DFT results

monoclinic TaW3Si8 (C2/m) by PET-OMAD-S (machine-learned potential) → bulk modulus 205 GPa
B6PAs3Sb2 (P3m1) by DFT-r2SCAN → bulk modulus 129 GPa
BaNbP2 (R-3m) by PET-OMat-S (machine-learned potential) → bulk modulus 78 GPa
orthorhombic PbH3F (Pnma) by rVV10 → bulk modulus 12 GPa
tetragonal Sc3Ag2In (P4/mmm) by DFT-r2SCAN → bulk modulus 83 GPa
cubic W4NiGaS8 (F-43m) by DFT-PBEsol → bulk modulus 148 GPa
cubic IrCo2 (Fd-3m) by MACE-MPA-0 (machine-learned potential) → bulk modulus 262 GPa
monoclinic ZrTaCoNi3 (Cc) by EAM (force field) → bulk modulus 162 GPa
monoclinic Ba2SrMgS4 (P2/m) by DFT-r2SCAN → bulk modulus 51 GPa
tetragonal MgAg2Sn (P4/mmm) by DFT-PBEsol → bulk modulus 80 GPa
In2Al5P3As4 (R3m) by PET-OMat-S (machine-learned potential) → bulk modulus 66 GPa
cubic Pd3Al (Pm-3m) by PET-OMAD-S (machine-learned potential) → bulk modulus 176 GPa
orthorhombic In2BiSbO8 (Immm) by DFT-r2SCAN → bulk modulus 172 GPa
hexagonal Mn4AuC2As (P-6m2) by DFT-PBEsol → bulk modulus 204 GPa
orthorhombic AuAg4 (Immm) by DFT-PBEsol → bulk modulus 130 GPa
Ti4Nb4W4CoCu3 (P-43m) by MACE-MPA-0 (machine-learned potential) → bulk modulus 183 GPa